First-principles data

calcium diazenide (CaN2) in C2/c / DFT (r2SCAN) / density 2.93 g/cm³ / energy above competing phases 22 meV/atom / states at Fermi level 0.43 per eV per atom
LiZnF3 in R3c / DFT (r2SCAN) / density 4.21 g/cm³ / energy above competing phases 6 meV/atom / cohesive energy 3.95 eV/atom
beryllium oxide (BeO) in P6_3/mmc / DFT (r2SCAN) / density 2.46 g/cm³ / cohesive energy 6.17 eV/atom [expt.: BeO (P63mc): cohesive energy = 1172 kJ/mol (heats of formation); BeO (alpha, P63mc): density = 3.03 g/cm³ (300 K)]
rock salt titanium nitride / DFT (r2SCAN) / density 5.42 g/cm³ / cohesive energy 6.68 eV/atom / states at Fermi level 0.407 per eV per atom [expt.: density = 5.4 g/cm³ (face-centred cubic, 298 K), cohesive energy = 305 kcal/mol]
Au2BrCl in Pmma / r2SCAN+rVV10 / density 8.10 g/cm³ / energy above competing phases 20 meV/atom / cohesive energy 2.80 eV/atom
ScSeCl in Pmmn / r2SCAN+D4 / density 3.54 g/cm³ / energy above competing phases 13 meV/atom
Be2BC in P-3m1 / DFT (r2SCAN) / density 2.59 g/cm³ / cohesive energy 5.30 eV/atom / states at Fermi level 0.01 per eV per atom
KBa2AgO4 in P4/mmm / r2SCAN+rVV10 / density 5.77 g/cm³ / energy above competing phases 37 meV/atom / cohesive energy 4.36 eV/atom
Li6MgTiN4 in I-4 / DFT (r2SCAN) / density 2.44 g/cm³ / cohesive energy 3.85 eV/atom
LiDyTi2O6 in Pmn2_1 / DFT (r2SCAN) / density 5.58 g/cm³
InGaAl2Sb4 in R3m / r2SCAN+rVV10 / density 4.97 g/cm³ / energy above competing phases 15 meV/atom / cohesive energy 3.25 eV/atom
Na8PdBi7Sb2 in P4/mmm / r2SCAN+rVV10 / density 6.93 g/cm³ / energy above competing phases 41 meV/atom / cohesive energy 2.41 eV/atom / states at Fermi level 0.37 per eV per atom
cubic CdO2 in Pa-3 / DFT (r2SCAN) / density 6.39 g/cm³ / energy above competing phases 177 meV/atom / cohesive energy 2.92 eV/atom
RbLi4Sb4 in Immm / r2SCAN+rVV10 / density 4.61 g/cm³ / energy above competing phases 103 meV/atom / cohesive energy 2.52 eV/atom / states at Fermi level 0.25 per eV per atom
sodium trititanate (Na2Ti3O7) in P2_1/m / DFT (r2SCAN) / density 3.46 g/cm³ / energy above competing phases 8 meV/atom / cohesive energy 6.03 eV/atom [expt.: density = 3.507 g/cm³]
RbClF2 in I4/mcm / r2SCAN+rVV10 / density 3.33 g/cm³ / energy above competing phases 7 meV/atom / cohesive energy 2.82 eV/atom
Li2Ge in Cmcm / DFT (r2SCAN) / density 3.14 g/cm³ / cohesive energy 2.67 eV/atom / states at Fermi level 0.22 per eV per atom
ScTiMo2C4 in Pnnm / DFT (r2SCAN) / density 6.55 g/cm³ / energy above competing phases 6 meV/atom / cohesive energy 6.84 eV/atom / states at Fermi level 0.50 per eV per atom
NaLiSb2O6 in R3 / DFT (r2SCAN) / density 5.60 g/cm³ / cohesive energy 4.24 eV/atom
rubidium tribromide (RbBr3) in P2_1 / DFT (r2SCAN) / density 3.60 g/cm³ / energy above competing phases 14 meV/atom / cohesive energy 2.24 eV/atom
titanium monotelluride (TiTe) in P4/nmm / r2SCAN+rVV10 / density 6.44 g/cm³ / cohesive energy 4.50 eV/atom / states at Fermi level 0.467 per eV per atom
LiCuS in Cmcm / vdW-DF-cx / density 3.76 g/cm³ / energy above competing phases 105 meV/atom
TiWC2 in P63/mmc / DFT (r2SCAN) / density 10.50 g/cm³ / cohesive energy 7.57 eV/atom / states at Fermi level 0.087 per eV per atom
BaPtAl in P213 / DFT (r2SCAN) / density 7.29 g/cm³ / energy above competing phases -26 meV/atom / cohesive energy 4.69 eV/atom / states at Fermi level 0.61 per eV per atom
Hf2Ti4CN in Immm / DFT (r2SCAN) / density 7.85 g/cm³ / cohesive energy 6.29 eV/atom / states at Fermi level 0.606 per eV per atom
K4OBr2 in I4/mmm / r2SCAN+rVV10 / density 2.60 g/cm³ / cohesive energy 3.01 eV/atom
CsAsO2 in Cc / r2SCAN+rVV10 / density 4.46 g/cm³ / energy above competing phases 56 meV/atom / cohesive energy 4.00 eV/atom
CeThPt2Sn2 in P-4m2 / DFT (r2SCAN) / density 10.81 g/cm³ / energy above competing phases 39 meV/atom / cohesive energy 5.74 eV/atom
RbGaSe2 in C2/m / DFT (r2SCAN) / density 3.86 g/cm³ / energy above competing phases 53 meV/atom / cohesive energy 3.26 eV/atom
rock salt dysprosium antimonide / r2SCAN+rVV10 / density 8.06 g/cm³ / energy above competing phases -293 meV/atom / states at Fermi level 0.11 per eV per atom
Li2Rh in P-3m1 / DFT (PBE) / density 4.67 g/cm³ / energy above competing phases 106 meV/atom / cohesive energy 3.00 eV/atom / states at Fermi level 0.75 per eV per atom
KCd2 in Imma / DFT (r2SCAN) / density 4.69 g/cm³ / energy above competing phases 15 meV/atom / cohesive energy 1.08 eV/atom / states at Fermi level 0.59 per eV per atom